| Formula | Symmetry | System | Functional | E_vac − E_VBM [eV] |
|---|---|---|---|---|
| NaUO2(BO3) | Pbcm | (100) surface, ending in Na over O, from the bulk band edges | HSE06 | 7.09 |
| (011̄2)-oriented SrBa₂TeO₆ surface | R3̄ | terminated by 2 O over SrTe, from the bulk band edges | r2SCAN | 5.22 |
| NaInW₂O₈ (sodium indium tungstate) | P2/c | (110) surface plane, terminated by half a plane of O over half a plane of O, WO, In, half a plane of O and 2 O, from the bulk band edges | r2SCAN | 8.19 |
| (010)-oriented ordered Hf₀.₇₅Ti₀.₂₅O₂ surface | P1̄ | terminated by 2 O over O, from the bulk band edges | r2SCAN | 7.72 |
| (100)-oriented Ga₂CoF₉ surface | C2/m | terminated by half a plane of F over Ga, from the bulk band edges | HSE06 | 11.69 |
| (010)-oriented CrNiNa₂F₇ surface | Imma | terminated by NiF (out of NaNiF) over 2 F, from the bulk band edges | r²SCAN+U | 6.07 |
| MnInGaF6 | P312 | (2-1-14) surface, ending in F over MnInGaF4, from the bulk band edges | r²SCAN+U | 6.44 |
| Ba₂Si₃O₈ (dibarium trisilicate) | P2₁ | (001) surface plane, terminated by O over Ba, from the bulk band edges | HSE06 | 6.36 |
| (111)-oriented zincblende Ge₀.₅Si₀.₅ surface | F4̄3m | terminated by Si over Ge, from the bulk band edges | r2SCAN | 5.04 |
| (100)-oriented Fe₄Ba₅S₁₁ surface | Pmn2₁ | terminated by S over Ba and BaS, from the bulk band edges | r²SCAN+rVV10 | 4.63 |
| (010)-oriented Cr₂Bi₆O₁₅ surface | Ccc2 | terminated by O over Bi, from the bulk band edges | r2SCAN | 6.57 |
| AgCd2AlTe4 | I-42m | (001) surface, ending in half a plane of Cd over 2 Te, from the bulk band edges | HSE06 | 5.54 |
| patronite VS4 | C2/c | (11-1) surface, ending in 2 S over S, from the bulk band edges | r²SCAN+rVV10 | 5.24 |
| Al10Ge2O19 | Cmc21 | (110) surface, ending in AlO2 over AlO, AlO2 and AlO2, from the bulk band edges | r2SCAN | 6.96 |
| (001)-oriented Mg₂BaSb₂ surface | I4/mmm | terminated by half a plane of Ba over Sb, from the bulk band edges | HSE06 | 2.21 |
| (101̄2)-oriented ordered CdTe₀.₅Se₀.₅ surface | P3m1 | terminated by half a plane of Cd over Se, from the bulk band edges | HSE06 | 5.96 |
| (102̄)-oriented Co₂K₆O₇ surface | P2₁/c | terminated by O over K, from the bulk band edges | r²SCAN+U | 3.80 |
| (110)-oriented GaAg₂BS₄ surface | I4̄ | terminated by S over AgB, from the bulk band edges | r2SCAN | 5.97 |
| (NH4)2PaF7 | P21/c | (001) surface, ending in half a plane of H over H, from the bulk band edges | r²SCAN+rVV10 | 7.95 |
| (110)-oriented V₄MnSe₈ surface | F4̄3m | terminated by Se (out of VSe) over half a plane of Se, V (out of VSe) and MnV₂Se₄, from the bulk band edges | r2SCAN | 5.38 |
| (110)-oriented Ta₂Sr₃O₈ surface | C2/c | terminated by SrO₂ over O, from the bulk band edges | HSE06 | 5.69 |
| NiNb₂O₆ (nickel niobate) | P4₂/mnm | (110) surface plane, terminated by 2 O over O, from the bulk band edges | r²SCAN+U | 7.66 |
| (110)-oriented ordered Mg₀.₂₅Hg₀.₅Cd₀.₂₅Te surface | I4̄2m | terminated by MgCdTe₂ over Hg₂Te₂, from the bulk band edges | r²SCAN+rVV10 | 5.32 |
| (101)-oriented InMg₂AgTe₄ surface | I4̄2m | terminated by half a plane of Ag over Te, from the bulk band edges | r²SCAN+rVV10 | 5.62 |